Simulation summary

- C$_{6}$F$_{4}$S$_{4}$ (P2$_{1}$/c, No. 14): DD-r2SCANH theoretical direct band gap 3.005 eV
- ordered GaSb$_{0.5}$P$_{0.5}$ (Pmc2$_{1}$, No. 26), on the lattice of Ga2AsP: DD-r2SCANH theoretical direct band gap 1.009 eV